Calculated properties

When TaNbS4 [P2/m, monoclinic] is calculated with MACE-MPA-0 (machine-learned potential) (remark: doubtful: it includes the strain energy of another functional's geometry), the excess enthalpy over a mechanical mixture of R-3m TaS2 and R-3m NbS2 is -6.475 meV atom⁻¹.